{"formula": "Ag3TaTe4", "sg": "P-43m", "xc": "HSE", "net magnetic moment [μB per atom]": 0.0}